DFT results

triclinic ZrCsPS₅ in P-1 | r2SCAN+rVV10 | elastic constant (C45): -2.6 GPa | elastic constant (C46): 1.3 GPa | elastic constant (C56): 0.1 GPa
YRuSi2 in P21/m | DFT (r2SCAN) | elastic constant (C44): 74.6 GPa | elastic constant (C55): 54.3 GPa | elastic constant (C66): 79.8 GPa | elastic constant (C15): -10.7 GPa | elastic constant (C25): 19.8 GPa | elastic constant (C35): -17.9 GPa
Ca3Ag4Al7 in C2/m | DFT (r2SCAN) | elastic constant (C46): -1.8 GPa
tetragonal W-Pt-Au compound WPt₂Au in P4/mmm | DFT (r2SCAN) | elastic constant (C11): 394 GPa | elastic constant (C12): 144 GPa | elastic constant (C13): 180 GPa | elastic constant (C33): 303 GPa | elastic constant (C44): 64.1 GPa | elastic constant (C66): 68.6 GPa
monoclinic Sr-Rh-Ag compound Sr₂RhAg in P2₁/m | DFT (r2SCAN) | elastic constant (C46): 0.6 GPa
monoclinic strontium calcium fluoride SrCa₂F₇ in C2/m | DFT (r2SCAN) | elastic constant (C44): 13.3 GPa | elastic constant (C55): 43.2 GPa | elastic constant (C66): 34.8 GPa | elastic constant (C15): -13.8 GPa | elastic constant (C25): 1.8 GPa | elastic constant (C35): 1.5 GPa
triclinic PtP₂O₇ (platinum pyrophosphate) in P-1 | DFT (r2SCAN) | elastic constant (C24): -1.9 GPa | elastic constant (C25): 24.2 GPa | elastic constant (C26): -23.7 GPa | elastic constant (C34): 2.8 GPa | elastic constant (C35): -4.4 GPa | elastic constant (C36): -30.1 GPa
orthorhombic neodymium tin sulfide Nd₂SnS₅ in Pbam | DFT (r2SCAN) | elastic constant (C11): 120 GPa | elastic constant (C12): 35.1 GPa | elastic constant (C13): 55.7 GPa | elastic constant (C22): 109 GPa | elastic constant (C23): 70.3 GPa | elastic constant (C33): 156 GPa
monoclinic potassium vanadium bromide KV₂Br₆ in C2/m | r2SCAN+U+rVV10 | elastic constant (C11): 45.6 GPa | elastic constant (C12): 20.0 GPa | elastic constant (C13): 14.9 GPa | elastic constant (C22): 48.7 GPa | elastic constant (C23): 14.3 GPa | elastic constant (C33): 17.4 GPa
tetragonal lanthanum rhodium carbide La₂Rh₅C₃ in P4/mbm | DFT (r2SCAN) | elastic constant (C11): 317 GPa | elastic constant (C12): 158 GPa | elastic constant (C13): 95.0 GPa | elastic constant (C33): 227 GPa | elastic constant (C44): 39.6 GPa | elastic constant (C66): 70.6 GPa
trigonal Sc-Ru-Pt compound Sc₃Ru₂Pt in P-3m1 | DFT (r2SCAN) | elastic constant (C11): 249 GPa | elastic constant (C12): 107 GPa | elastic constant (C13): 113 GPa | elastic constant (C33): 245 GPa | elastic constant (C44): 79.6 GPa | elastic constant (C14): 10.1 GPa
orthorhombic Nb-Mo-Fe compound Nb₄Mo₃Fe in Pmmm | DFT (r2SCAN) | elastic constant (C11): 352 GPa | elastic constant (C12): 127 GPa | elastic constant (C13): 129 GPa | elastic constant (C22): 312 GPa | elastic constant (C23): 176 GPa | elastic constant (C33): 305 GPa